DFT results

| compound | symmetry | system | method | remark | result |
|---|---|---|---|---|---|
| tetragonal Ga2AuPdCa | I-4m2 | - | GGA-PBEsol | - | atomic volume 19.2 Å³/atom |
| monoclinic MgCu2SiO4 | C2/m | - | GGA-PBEsol | - | lowest optical phonon frequency at Γ (imaginary shown as negative) 115.4 cm^-1; average high-frequency dielectric constant 5.728; direction-averaged n(0) 2.393 |
| Ga5P3AsSb | R3m | - | HSE | - | computed band gap Eg 0.58 eV |
| tetragonal MgCdO2 | P4/mmm | - | MS2 | - | atomic volume 11.6 Å³/atom |
| rhombohedral YCsSe2 | R-3m | - | HSE | - | computed band gap Eg 2.71 eV |
| tetragonal TaSi2 (tantalum disilicide) | P4/nmm | on the lattice of TaGe2 | HISS | - | mean density of states in a window of roughly ±0.2 eV centred on EF 0.312 states/eV per atom |
| orthorhombic ZnBe2SSe2 | Cmc21 | - | GGA-PBEsol | - | conduction-band effective mass 0.42 m_e |
| tetragonal AgPt5 | P4/mmm | - | MACE-MPA-0 (machine-learned potential) | - | atomic volume 16.0 Å³/atom |
| rhombohedral AlGaN2 | R-3m | at 6 GPa | PET-OMAD-S (machine-learned potential) | without LO-TO splitting | highest-frequency Γ mode without LO–TO splitting 778 cm^-1 |
| orthorhombic RhRu | Pmma | - | DFT-LDA | - | atomic volume 13.2 Å³/atom |
| B4 magnesium oxide | - | - | GGA-PBEsol | - | maximum zone-centre vibrational frequency of the computational cell 562.8 cm^-1 |
| rhombohedral HfGeS2 | R-3m | on the lattice of HfSnS2 | HSE | - | lowest optical phonon frequency at Γ (imaginary shown as negative) -62.88 cm^-1 |